Within PBEsol ΔSCF on r2SCAN+rVV10 geometries, a surface Ru atom (bonded to O and 9 Ru, and to 2 C of the adsorbate; 1.1 Å below the adsorbate-free surface's top heavy atom) beside intact adsorbed C2H2 on 0.25 ML O(hcp)/Ru(0001)-(2×2) (adsorbed at a surface density of 0.99 × 10¹⁴ per cm²) is found to have a Ru 3d5/2 binding energy (referenced to the Fermi level, calibrated to one measured line) of 280.28 eV and a Ru 3d5/2 CLS relative to the substrate component of 0.29 eV.